DFT results

Benzoic acid adsorbed on methylated amorphous SiO₂ with 2.8 × 10¹⁴ Si-CH₃/cm² and 1.4 × 10¹⁴ OH/cm² (SiOCH model) (1.45 nm² supercell) was studied in r2SCAN+rVV10 (remark: not checked against measurements; one patch of a glass that a learned potential made; the slab may have a lower form), where its molecular adsorption energy, E(surface + molecule) − E(surface) − E(molecule) equals -0.90 eV.